First-principles data

compound  case  theory  remark  result
Si(100)-2×1 with the dangling bond of every dimer atom saturated by one Cl  etch step (*Si)2(*SiCl)SnCl + HCl(g) → (*Si)2SnCl2 + *SiHCl (HCl breaking the Sn-Si dimer bond; Sn in place of the reacting Si atom), computational cell spanning 1.18 nm² in the surface plane  r2SCAN+rVV10  its k-points omit Γ, so the gap may be too wide  vacuum-aligned HOMO level of the starting slab -6.24 eV; E$_{LUMO}$ (slab, before reaction, vs. vacuum) -4.77 eV
α-cristobalite SiO$_2$(101) slab terminated by 4.9 single Si–OH groups per nm² of surface  etch step (*O)3Si(NH2) + HCl(g) → (*O)2SiCl(NH2) + *OH (HCl breaking the Si-O back bond), computational cell spanning 1.63 nm² in the surface plane  r2SCAN+rVV10  -  vacuum-aligned HOMO level of the starting slab -7.46 eV; E$_{LUMO}$ (slab, before reaction, vs. vacuum) -1.41 eV; Δμ$_z$ per cell (TS − initial surface, z pointing out of the surface) -0.17 e Å